Calculated properties

Co2ZrSi2 (I4/mmm) (-1% uniaxial strain along [100]) was studied in GGA-PBEsol, where its density of states within about 0.2 eV of the Fermi energy equals 0.502 states/eV per atom, its elastic strain energy equals 0.998 meV/atom and its applied uniaxial stress (σ > 0 for tension) equals -2.564 GPa.
Mg2BaSi2O7 (C2/c) ([100] axis strained uniaxially by +2%) was studied in r²SCAN (remark: without LO-TO splitting), where its highest optical phonon frequency at Γ equals 1040 cm^-1.